DFT-r2SCAN run on Σ3(771)/(113)[1-10] asymmetric tilt GB in diamond cubic Si (remark: from thin grains and few k-points, so it can be tenths of an eV off; the two grains' band edges are offset, which narrows the gap) finished: highest occupied level relative to the bulk valence band maximum = 0.10 eV, lowest unoccupied level relative to the bulk CBM = -0.04 eV